We ran r2SCAN+rVV10 on the ligand transfer F* + AlCl3 → Cl* + AlFCl2, which hands Cl to a top Zn atom (originally bonded to 5 F) on ZnF2 (110) surface (1.65 nm² cell) and found that its Cl-Zn distance of the newly formed bond in the product is 2.54 Å.